We ran r²SCAN on ZrNb3O(001) surface in No. 129 and found that its E_surf is 0.95 J/m2.